*CH₂C(CH)CH₂ + *O → *CH₂C(C)CH₂ + *OH on Ru(0001) by rev-vdW-DF2 → C-H separation at the saddle point for the dissociating bond 1.48 Å, H–O distance in the transition state, forming bond 1.27 Å, ν_imag of the transition state (magnitude, slab frozen) 1624 1/cm, q_ads(TS), net Bader charge -1.32 e, ZPE difference between transition state and initial state -0.13 eV
CCHCHCHCHO* → CCHCHCHCO* + H* on Rh(211) by rev-vdW-DF2 → C-H separation at the saddle point for the dissociating bond 1.54 Å, ν_imag of the transition state (magnitude, slab frozen) 715 1/cm, q_ads(TS), net Bader charge -0.82 e, ZPE difference between transition state and initial state -0.16 eV
the reaction cyclo[CCHCH(O)CHCH]* → cyclo[CCCH(O)CHCH]* + H* on Mo(321) by rev-vdW-DF2 → C-H separation at the saddle point for the dissociating bond 1.42 Å, ν_imag of the transition state (magnitude, slab frozen) 788 1/cm, q_ads(TS), net Bader charge -2.17 e, ZPE difference between transition state and initial state -0.14 eV